DFT results

Task: estimate the GGA-PBEsol result for ordered Ga0.5Al0.5N (space group P3m1).
Answer: volume 10.9 Å³ per atom

Task: estimate the r2SCAN+rVV10 result for ordered Sn1.5Si0.5C (space group P3m1).
Answer: volume 18.8 Å³ per atom